First-principles data

When a freestanding (001)-oriented monoclinic Hf0.5Zr0.5O2 (P21/c) thin film with a thickness of 6 cation layers (Hf and Zr in alternate planes, with 1 × (O replaced by NH) on each face per 27 Å² cell) is calculated with r2SCAN+rVV10 (remark: not checked against measurements; sensitive to the arrangement of H), the average bond length of NH bonded to 2 cations on the surface with the higher vacuum level is 2.12 angstrom, the average Bader charge of NH bonded to 2 cations on the surface with the higher vacuum level is -1.17 e, the mean bond length of oxygen with 2 cation neighbours on the face of higher vacuum level E_vac is 2.03 angstrom, the Bader charge averaged over O atoms bound to 2 cations on the face of higher vacuum level is -1.29 e, the mean bond length of oxygen with 3 cation neighbours on the face of higher vacuum level E_vac is 2.05 angstrom and the Bader charge averaged over O atoms bound to 3 cations on the face of higher vacuum level is -1.29 e.

We ran r2SCAN+rVV10 on a free-standing (001) film of 6 cation layers cut from tetragonal (P42/nmc) HfO2 (indexed on a 3.6 × 3.6 × 5.2 Å cell, with 1 × (O replaced by NH) on each face per 25 Å² cell) (remark: not checked against measurements; it may have no barrier to the lower form; only metastable) and found that its average metal–NH bond length of surface μ_2-NH is 2.11 angstrom, its average Bader charge on surface NH groups coordinated to 2 metal atoms is -1.17 e, its average surface M–O_2c bond length is 2.00 angstrom, its mean Bader charge of 2-coordinate oxygen at the surface is -1.27 e, its average surface M–O_4c bond length is 2.22 angstrom and its mean Bader charge of 4-coordinate oxygen at the surface is -1.33 e.